{"formula": "otherwise bare InAs(110)", "case": "reaction H* → H(g) (desorption of a radical) at a surface In atom, with a bare neighbouring As atom, 1.57 nm² surface cell", "xc": "HSE06-D3(BJ)//r²SCAN+rVV10", "remark": "not checked against measurements", "desorption energy (E_des) [eV]": 1.28}